Task: estimate the DFT (r2SCAN) result for V₂CP MAX phase (P6₃/mmc).
Answer: field gradient Vzz (V) 0.84 ×10²¹ V/m², field gradient's asymmetry (V) 0.00, quadrupole coupling size (V) 1.05 MHz, highest NQR line (V) 0.226 MHz, field gradient Vzz (C) 0.39 ×10²¹ V/m² and field gradient's asymmetry (C) 0.00

Task: estimate the r2SCAN+rVV10 result for PbBrCl (Pnma).
Answer: field gradient Vzz (Pb) 2.00 ×10²¹ V/m², field gradient's asymmetry (Pb) 0.35, field gradient Vzz (Br) 2.10 ×10²¹ V/m², field gradient's asymmetry (Br) 0.71, quadrupole coupling size (Br) 15.7 MHz and highest NQR line (Br) 8.49 MHz

Task: estimate the DFT (r2SCAN) result for YHfSbO₆ (P-31c).
Answer: field gradient Vzz (Y) 0.027 ×10²¹ V/m², field gradient's asymmetry (Y) 0.00, field gradient Vzz (Hf) 18.4 ×10²¹ V/m², field gradient's asymmetry (Hf) 0.00, quadrupole coupling size (Hf) 1501 MHz and highest NQR line (Hf) 322 MHz

Task: estimate the DFT (r2SCAN) result for VMoP2 (Imm2).
Answer: field gradient Vzz (V) -0.76 ×10²¹ V/m², field gradient's asymmetry (V) 0.56, quadrupole coupling size (V) 0.955 MHz, highest NQR line (V) 0.198 MHz, field gradient Vzz (Mo) -2.05 ×10²¹ V/m² and field gradient's asymmetry (Mo) 0.85

Q: What does r2SCAN+U give for Fr₂NaMo₃F₁₂ (R-3m)?
A: The field gradient Vzz (Fr) is 2.47 ×10²¹ V/m², the field gradient's asymmetry (Fr) is 0.00, the field gradient Vzz (Na) is 0.53 ×10²¹ V/m², the field gradient's asymmetry (Na) is 0.00, the quadrupole coupling size (Na) is 1.33 MHz and the highest NQR line (Na) is 0.667 MHz.

Q: What does DFT (r2SCAN) give for Ra₂SrSc₂O₆ (I4/mmm)?
A: The field gradient Vzz (Sc) is 5.64 ×10²¹ V/m², the field gradient's asymmetry (Sc) is 0.00, the quadrupole coupling size (Sc) is 30.0 MHz and the highest NQR line (Sc) is 6.43 MHz.

Task: estimate the r2SCAN+rVV10 result for BaMgPd (Cmcm).
Answer: field gradient Vzz (Ba) 4.78 ×10²¹ V/m², field gradient's asymmetry (Ba) 0.11, quadrupole coupling size (Ba) 27.3 MHz, highest NQR line (Ba) 13.7 MHz, field gradient Vzz (Mg) 0.07 ×10²¹ V/m² and field gradient's asymmetry (Mg) 0.46

Task: estimate the DFT (r2SCAN) result for LiBC (P63/mmc).
Answer: field gradient Vzz (Li) -0.08 ×10²¹ V/m², field gradient's asymmetry (Li) 0.00, quadrupole coupling size (Li) 0.077 MHz, highest NQR line (Li) 0.038 MHz, field gradient Vzz (B) 2.90 ×10²¹ V/m² and field gradient's asymmetry (B) 0.00